Computed values

Within PBE0-D3(BJ)//ωB97X-D3(BJ), the gas-phase ion-pair formation e⁻ + Ti(OMe)3(SMe) → Ti(OMe)3⁺ + SMe⁻ + e⁻ (remark: not checked against measurements) is found to have a minimum energy thermochemically required for the reaction at 0 K of 7.76 eV.

Within B2GP-PLYP-D3(BJ)//ωB97X-D3(BJ), the dissociative attachment of a free electron to NHF (gas phase, products NF⁻ and H) (remark: not checked against measurements) is found to have a minimum energy thermochemically required for the reaction at 0 K of 2.91 eV.

Within PBE0-D3(BJ)//ωB97X-D3(BJ), the gas-phase ion-pair formation e⁻ + SnMe3(SiCl3) → SnMe3⁺ + SiCl3⁻ + e⁻ (remark: not checked against measurements) is found to have a minimum energy thermochemically required for the reaction at 0 K of 6.46 eV.

the gas-phase dissociative electron attachment e⁻ + AsH2(NHtBu) → AsH(NHtBu)⁻ + H was studied in ωB97M-V//ωB97X-D3(BJ) (remark: not checked against measurements), where its minimum energy thermochemically required for the reaction at 0 K equals 1.95 eV.

Within PBE0-D3(BJ)//ωB97X-D3(BJ), the gas-phase ion-pair formation e⁻ + SnMe2(NMe2) → SnMe(NMe2)⁺ + CH3⁻ + e⁻ (remark: not checked against measurements) is found to have a minimum energy thermochemically required for the reaction at 0 K of 8.68 eV.

the gas-phase dissociative electron attachment e⁻ + CClI3 → CI3⁻ + Cl was studied in ωB97M-V//ωB97X-D3(BJ) (remark: not checked against measurements), where its minimum energy thermochemically required for the reaction at 0 K equals 0.47 eV.

the gas-phase dissociative electron attachment e⁻ + [AlMe2(OiPr)]2 → AlMe2(OiPr)⁻ + AlMe2(OiPr) was studied in r2SCAN-D4//ωB97X-D3(BJ) (remark: not checked against measurements), where its minimum energy thermochemically required for the reaction at 0 K equals 2.52 eV.

the gas-phase dissociative electron attachment e⁻ + MoCl3(OEt) → MoCl3 + OEt⁻ was studied in B2GP-PLYP-D3(BJ)//ωB97X-D3(BJ) (remark: not checked against measurements), where its minimum energy thermochemically required for the reaction at 0 K equals 1.88 eV.

the dissociative attachment of a free electron to GeFBr$_{3}$ (gas phase, products GeFBr$_{2}$⁻ and Br) was studied in PBE0-D3(BJ)//ωB97X-D3(BJ) (remark: not checked against measurements), where its minimum energy thermochemically required for the reaction at 0 K equals -0.60 eV.

the gas-phase dissociative electron attachment e⁻ + PH2(OEt) → PH(OEt)⁻ + H was studied in B2GP-PLYP-D3(BJ)//ωB97X-D3(BJ) (remark: not checked against measurements), where its minimum energy thermochemically required for the reaction at 0 K equals 2.48 eV.

Within CCSD(T)//ωB97X-D3(BJ), the gas-phase dissociative electron attachment e⁻ + MgEtCl → MgCl + C2H5⁻ (remark: not checked against measurements) is found to have a minimum energy thermochemically required for the reaction at 0 K of 2.67 eV.

Within CCSD(T)//ωB97X-D3(BJ), the gas-phase dissociative ionization e⁻ + BEt → B + C2H5⁺ + 2 e⁻ (remark: not checked against measurements) is found to have a minimum energy thermochemically required for the reaction at 0 K of 11.78 eV.

Within r2SCAN-D4//ωB97X-D3(BJ), the gas-phase dissociative electron attachment e⁻ + CH2tBu → CH3C(CH)(CH3)2⁻ + H (parent molecule: neopentyl radical) (remark: not checked against measurements) is found to have a minimum energy thermochemically required for the reaction at 0 K of 3.93 eV.

Within B2GP-PLYP-D3(BJ)//ωB97X-D3(BJ), the dissociation of an isolated PtBr(CO)$_{2}$ molecule into Pt(CO)$_{2}$ and Br⁻ upon capture of a free electron (remark: not checked against measurements) is found to have a minimum energy thermochemically required for the reaction at 0 K of -1.72 eV.

Within r2SCAN-D4//ωB97X-D3(BJ), the gas-phase dissociative electron attachment e⁻ + Mo(cod)(CO) → Mo(CO)⁻ + cod (cod: 1,5-cyclooctadiene) (remark: not checked against measurements; a ground state's spin is unsure) is found to have a minimum energy thermochemically required for the reaction at 0 K of 2.07 eV.

the gas-phase dissociative ionization e⁻ + MoCpH → MoH + Cp⁺ + 2 e⁻ was studied in CCSD(T)//ωB97X-D3(BJ) (remark: not checked against measurements; some of this molecule's thresholds have a large triples correction; a ground state's spin is unsure), where its minimum energy thermochemically required for the reaction at 0 K equals 11.63 eV.

Within ωB97M-V//ωB97X-D3(BJ), the gas-phase ion-pair formation e⁻ + Ir(OMe)3 → Ir(OMe)2⁻ + OCH3⁺ (rearranged) + e⁻ (remark: not checked against measurements) is found to have a minimum energy thermochemically required for the reaction at 0 K of 8.08 eV.

Within B2GP-PLYP-D3(BJ)//ωB97X-D3(BJ), the gas-phase dissociative ionization e⁻ + IrCp(CO)(py) → Ir(CO)(py)⁺ + Cp + 2 e⁻ (py: pyridine) (remark: not checked against measurements) is found to have a minimum energy thermochemically required for the reaction at 0 K of 10.57 eV.

the gas-phase dissociative electron attachment e⁻ + C2HF5 → CF3⁻ + CHF2 (parent molecule: pentafluoroethane) was studied in B2GP-PLYP-D3(BJ)//ωB97X-D3(BJ) (remark: not checked against measurements), where its minimum energy thermochemically required for the reaction at 0 K equals 2.29 eV.

the gas-phase dissociative electron attachment e⁻ + Rh(C5Me5) → Rh + C5Me5⁻ was studied in r2SCAN-D4//ωB97X-D3(BJ) (remark: not checked against measurements; a ground state's spin is unsure; an atom's spin-orbit lowering may be too small), where its minimum energy thermochemically required for the reaction at 0 K equals 1.75 eV.

the gas-phase ion-pair formation e⁻ + PH2(NCO) → PH(NCO)⁺ + H⁻ + e⁻ was studied in CCSD(T)//ωB97X-D3(BJ) (remark: not checked against measurements), where its minimum energy thermochemically required for the reaction at 0 K equals 11.03 eV.

the dissociative attachment of a free electron to HNiPr$_{2}$ (gas phase, products (CH$_{3}$)$_{2}$CHNHC(CH$_{3}$)$_{2}$⁻ and H) (parent molecule: diisopropylamine) was studied in ωB97M-V//ωB97X-D3(BJ) (remark: not checked against measurements), where its minimum energy thermochemically required for the reaction at 0 K equals 3.94 eV.

Within ωB97M-V//ωB97X-D3(BJ), Zr⁺ production in the gas phase through e⁻ + ZrO → Zr⁺ + O + 2e⁻ (remark: not checked against measurements; a ground state's spin is unsure; spin-contaminated; an atom's spin-orbit lowering may be too small) is found to have a minimum energy thermochemically required for the reaction at 0 K of 14.16 eV.

the electron-induced heterolytic cleavage HfOBr$_{2}$ → HfOBr⁺ + Br⁻ in the gas phase was studied in r2SCAN-D4//ωB97X-D3(BJ) (remark: not checked against measurements), where its minimum energy thermochemically required for the reaction at 0 K equals 8.65 eV.